## strontium cobalt iron oxide (Sr₃CoFeO₇) (I4mm, no. 107)
r2SCAN+U results
remark: the magnetic order is undecided
largest atomic moment: 3.50 μB
magnetisation: 0.55 T
size of the spin polarisation at Fermi level: 100 %
lead of parallel spins over the best other order: 1 meV per magnetic atom

## intermetallic Mo₆ReMn (I4/mmm, no. 139)
r²SCAN results
largest atomic moment: 3.25 μB
magnetisation: 0.21 T
size of the spin polarisation at Fermi level: 10 %
lead of parallel spins over the best other order: 118.1 meV per magnetic atom

## RbFe(SO4)2 (C2/m)
r2SCAN+U results
largest atomic moment: 4.06 μB
magnetisation: 0.00 T
lead of parallel spins over the best other order: -9 meV per magnetic atom

## calcium manganese arsenide (CaMnAs₂) (P2₁/m, no. 11)
r²SCAN results
largest atomic moment: 3.83 μB
magnetisation: 0.00 T
size of the spin polarisation at Fermi level: 0.0 %